Calculated properties

r2SCAN+rVV10//rev-vdW-DF2 run on HiPr-amd adsorbed on Al-terminated NiAl(100), HiPr-amd: N,N'-diisopropylacetamidine (remark: the same calculation in rev-vdW-DF2 missed its lab check on binding energies) finished: free energy of adsorption with harmonic vibrational contributions at 200 °C and 10 Pa = -1.37 eV, free energy of adsorption with harmonic vibrational contributions at 300 °C and 10 Pa = -1.03 eV, free energy of adsorption with harmonic vibrational contributions at 400 °C and 10 Pa = -0.69 eV
rev-vdW-DF2 run on HN(CH₃)₂ adsorbed on the Al-terminated Ni₂Al₃(101̄1) surface (remark: this method missed its lab check on binding energies) finished: free energy of adsorption with harmonic vibrational contributions at 200 °C and 10 Pa = -0.04 eV, free energy of adsorption with harmonic vibrational contributions at 300 °C and 10 Pa = 0.22 eV, free energy of adsorption with harmonic vibrational contributions at 400 °C and 10 Pa = 0.47 eV